Simulation summary

SnGeO4 [Cmmm] (uniaxially strained by +2% along [001]) was studied in HSE06@PBE, where its calculated lowest direct band-gap energy E_dir equals 2.217 eV.
AsGa2AlN4 [Pm] was studied in HSEsol (remark: doubtful: the step to a band edge, which was taken from another method's bands, may not hold here), where its calculated lowest direct band-gap energy E_dir equals 1.703 eV.
Au2ClBr [Amm2] was studied in RPBE, where its density of states N(E) averaged over approximately EF ± 0.2 eV equals 0.184 states/eV per atom and its mean carrier speed at the Fermi energy equals 3.490 10⁵ m/s.
CaSrC2O6 [Pmc2_1] (+2.25% equibiaxial strain in (001)) was studied in DFT-r2SCAN, where its me* equals 1.13 mₑ.
Within PBE+D3(BJ), SnMgO2 [Imma] is found to have a hole conductivity effective mass (directional harmonic mean) of 0.474 mₑ.
Within HSEsol, Nb4VS8 [P63/mmc] is found to have a calculated band gap of 0.0 eV.
wurtzite ZnSe [P63mc] (-1.5% biaxial strain in the (0001) plane) was studied in DFT-PBE, where its me* equals 0.10 mₑ. Experiment gives unstrained ZnSe (zincblende, F-43m) an electron mass of 0.14 m_e.
Within DFT-PBE, CeAgCuGe2 [I-4m2] is found to have a unit-cell edge length a of 4.245 Å, a cell parameter along the c axis of 10.70 Å, a ρ of 7.868 g/cm³, a mean nearest-neighbor separation of 2.664 Å, a shortest center-to-vertex distance in the Ge coordination polyhedron of 2.472 Å and a longest Ge–X distance (X = first-shell neighbor) of 2.564 Å.